Calculated properties

Calculations on triclinic C18H12N2Se2 [P-1] (at 6 GPa) with r2SCAN+D3(BJ) yield a density of states within about 0.4 eV of the Fermi energy of 0.050 states/eV per atom.
Calculations on tetragonal Ag4 In3 O4 S4 Sb1 [I4mm] with vdW-DF-cx yield a density of states within about 0.4 eV of the Fermi energy of 0.282 states/eV per atom.
With DFT-HSE06, we obtain for tetragonal C1 Ge2 Sn3 [P-4m2] (+1.5% uniaxial strain along [001]) a density of states within about 0.4 eV of the Fermi energy of 0.082 states/eV per atom.
Calculations on orthorhombic Co1 Mo1 Pt2 [Pmm2] (spins up-up-down-down) with WC yield a density of states within about 0.4 eV of the Fermi energy of 1.027 states/eV per atom, a largest single-site spin moment (m_max) of 1.670 μB and an energy relative to the state initialized with parallel spins of 19.61 meV per Co atom.
Calculations on orthorhombic Mg2 N4 Ta1 Zr1 [Imma] (Imma order with 62% unlike pairs) with DFT-PBEsol yield a density of states within about 0.4 eV of the Fermi energy of 0.137 states/eV per atom, an arithmetic mean of the Voigt and Reuss shear moduli of 169.1 GPa, a modulus of elasticity (Hill average) of 407.7 GPa, a highest Gamma-point phonon wavenumber of the calculated cell of 663.0 cm⁻¹, a total-energy difference E − E(ordered P2/m) of 16.57 meV atom⁻¹ and a Poisson's ratio (Voigt–Reuss–Hill average) of 0.205.
Calculations on rhombohedral In3 Pd4 [R-3] (+2.25% uniaxial strain along [1-100]) with HSE12s yield a density of states within about 0.4 eV of the Fermi energy of 0.287 states/eV per atom.
Calculations on CrPt12Zn3 [P4/mmm] with DFT-r2SCAN yield a density of states within about 0.4 eV of the Fermi energy of 0.796 states/eV per atom, a near-E_F spin polarization of 13.19 % and a largest single-site spin moment (m_max) of 3.017 μB.
With DFT-r2SCAN, we obtain for tetragonal La3 Ni2 S6 [I4/mmm] a density of states within about 0.4 eV of the Fermi energy of 0.450 states/eV per atom.